Calculated properties

- SrMnO3 (strontium manganese trioxide) [P63/mmc], AFM, alternating (0001) planes: PBE lattice constant a 5.496 Å, c-axis length 4.777 Å, calculated density 5.064 g/cc, mean nearest-neighbor separation 2.071 Å
- TaNbMoSi6 [P2], -1% uniaxial deformation along [001]: PBEsol lattice constant a 4.694 Å, cell length b 6.548 Å, c-axis length 4.686 Å, calculated density 7.132 g/cc, mean nearest-neighbor separation 2.551 Å, shortest Si nearest-neighbour distance 2.536 Å
- Li4ScNbN4 [P2/m], -2% uniaxial deformation along [100]: PBEsol lattice constant a 5.279 Å, cell length b 3.177 Å, c-axis length 5.512 Å, calculated density 3.981 g/cc, mean nearest-neighbor separation 2.026 Å, shortest N nearest-neighbour distance 1.967 Å
- LaYNi2O6 [P4/mmm]: PBE lattice constant a 3.790 Å, c-axis length 7.577 Å, calculated density 6.730 g/cc, mean nearest-neighbor separation 2.042 Å
- PtCuAl2 [P2/m], +3% (001) biaxial strain: PBEsol lattice constant a 4.551 Å, cell length b 2.916 Å, c-axis length 4.731 Å, calculated density 8.947 g/cc, mean nearest-neighbor separation 2.580 Å, shortest Pt nearest-neighbour distance 2.580 Å
- ZnC2Se2 [Pc], P = 6 GPa: PBEsol lattice constant a 4.916 Å, cell length b 4.357 Å, c-axis length 6.709 Å, calculated density 5.905 g/cc, mean nearest-neighbor separation 1.799 Å, shortest Se nearest-neighbour distance 1.903 Å
- Zn3In2S6 [P3m1], +1.2% biaxial strain in the (0001) plane: PBE+D3(BJ) lattice constant a 3.910 Å, c-axis length 17.97 Å, calculated density 4.315 g/cc, mean nearest-neighbor separation 2.385 Å, shortest In nearest-neighbour distance 2.461 Å, maximum distance from In to its first-shell neighbors 2.679 Å [experiment: unstrained Zn3In2S6 (P3m1): a = 3.87, c = 18.9 Å (X-ray diffraction); unstrained Zn3In2S6 (hexagonal): density 4.31 g/cm³ (calculated from lattice parameters)]
- Pd4GeTi [P-6m2]: PBEsol lattice constant a 4.343 Å, c-axis length 5.425 Å, calculated density 10.24 g/cc, mean nearest-neighbor separation 2.558 Å, shortest Ti nearest-neighbour distance 2.507 Å, maximum distance from Ti to its first-shell neighbors 2.838 Å
- ordered GeS0.125Se0.875 [Pm]: rev-vdW-DF2 lattice constant a 8.745 Å, cell length b 3.866 Å, c-axis length 10.95 Å, calculated density 5.229 g/cc, mean nearest-neighbor separation 2.566 Å, ∠(a, c) of the conventional cell 90.17 degrees
- CuPt-ordered Ga2AsSb [R3m], Pm order with 50% unlike pairs: PBE lattice constant a 4.236 Å, c-axis length 20.75 Å, calculated density 5.191 g/cc, mean nearest-neighbor separation 2.543 Å
- Rh5Ga2As [Pbam], +1% (100) biaxial strain: PBEsol lattice constant a 5.321 Å, cell length b 10.23 Å, c-axis length 4.064 Å, calculated density 10.94 g/cc, mean nearest-neighbor separation 2.466 Å, shortest Ga nearest-neighbour distance 2.471 Å
- Sr2TiNbO6 [P4/mmm], -0.8% uniaxial deformation along [001]: PBEsol lattice constant a 3.966 Å, c-axis length 7.856 Å, calculated density 5.537 g/cc, mean nearest-neighbor separation 2.116 Å, shortest O nearest-neighbour distance 1.946 Å, maximum distance from O to its first-shell neighbors 1.983 Å
- KBaFe4As4 [C2/m]: PBEsol lattice constant a 13.60 Å, cell length b 3.822 Å, c-axis length 7.599 Å, calculated density 6.115 g/cc, mean nearest-neighbor separation 2.506 Å, ∠(a, c) of the conventional cell 105.9 degrees
- Na2HCl [R-3m]: PBEsol lattice constant a 3.722 Å, c-axis length 18.30 Å, calculated density 1.870 g/cc, mean nearest-neighbor separation 2.588 Å, shortest H nearest-neighbour distance 2.538 Å, maximum distance from H to its first-shell neighbors 2.538 Å
- ordered In0.5Ga0.5Se, sheet: PBEsol lattice constant a 3.862 Å, mean nearest-neighbor separation 2.554 Å, separation of the outermost nuclei along the surface normal 5.095 Å, shortest Se nearest-neighbour distance 2.504 Å, maximum distance from Se to its first-shell neighbors 2.608 Å
- TiNb2TaSi4 [Pmm2]: PBE lattice constant a 3.504 Å, cell length b 7.636 Å, c-axis length 4.689 Å, calculated density 6.974 g/cc, mean nearest-neighbor separation 2.602 Å
- NiCuAl2 [P4/mmm], +1.5% (001) biaxial strain: PBE lattice constant a 2.972 Å, c-axis length 5.801 Å, calculated density 5.711 g/cc, mean nearest-neighbor separation 2.536 Å, shortest Al nearest-neighbour distance 2.518 Å, maximum distance from Al to its first-shell neighbors 3.027 Å
- RbK2CrO3 [C2/m]: PBE+U lattice constant a 7.329 Å, cell length b 11.41 Å, c-axis length 6.723 Å, ∠(a, c) of the conventional cell 99.00 degrees
- FeCoB2 [Amm2], -1% uniaxial deformation along [100]: PBE lattice constant a 2.972 Å, cell length b 2.883 Å, c-axis length 7.331 Å, calculated density 7.212 g/cc, mean nearest-neighbor separation 1.965 Å, shortest B nearest-neighbour distance 1.826 Å
- Ba2SrTi3O9 [Cmmm]: r²SCAN lattice constant a 5.618 Å, cell length b 16.84 Å, c-axis length 3.969 Å, calculated density 5.749 g/cc, mean nearest-neighbor separation 2.142 Å, shortest Sr nearest-neighbour distance 2.752 Å
- Li2CaSiO4 (lithium calcium orthosilicate) [P3121]: PBEsol lattice constant a 4.932 Å, c-axis length 12.09 Å, calculated density 2.857 g/cc, mean nearest-neighbor separation 1.801 Å, shortest Li nearest-neighbour distance 1.887 Å, maximum distance from Li to its first-shell neighbors 1.966 Å
- KFe2F7 [Cmmm]: PBE+U lattice constant a 6.367 Å, cell length b 10.60 Å, c-axis length 3.927 Å
- vanadium aluminium carbide MAX phase [P63/mmc]: PBE lattice constant a 2.908 Å, c-axis length 13.14 Å, calculated density 4.862 g/cc, mean nearest-neighbor separation 2.198 Å [experiment: a = 2.91, c = 13.1 Å (MAX phase, single crystal), density 4.81 g/cm³ (polycrystal)]
- ilmenite-type MnNiO3, +3% uniaxial deformation along [1-100]: PBE (remark: not the ground state) lattice constant a 5.060 Å, c-axis length 13.53 Å, calculated density 5.474 g/cc, mean nearest-neighbor separation 1.940 Å, shortest Mn nearest-neighbour distance 1.916 Å, maximum distance from Mn to its first-shell neighbors 1.965 Å [experiment: unstrained MnNiO3 (ilmenite, R-3): a = 4.901 Å (298 K)]